DFT results

[r2SCAN+rVV10] isolated slab with 5 metal-atom layers built from bulk Fm-3m HfO2 in the (111) orientation, substitutional NH on O sites, 2 per side per 44 Å² cell (remark: not checked against measurements; the film left that phase as it relaxed, and what it became depends on the search): CN_eff (cation layer 1 from the surface, two-face average) = 6.4, CN_eff (cation layer 2 from the surface, two-face average) = 7.2, CN_eff (cation layer 3 from the surface, two-face average) = 7.0
[r2SCAN on HSE06 geometries] h-BN, Mg_B-Mg_B, at the measured lattice, charge -1, spin 1/2, about C1 symmetry, nucleus: Mg with 4 N at 1.92 to 2.27 Å, part of the defect, 1.92 Å from the atom with the most spin (remark: this charge is never the stable one; the isotropic part lacks core polarization): ²⁵Mg isotropic hyperfine coupling constant = 2.42 MHz, anisotropic ²⁵Mg hyperfine coupling constant b (A∥ = a + 2b) = -1.57 MHz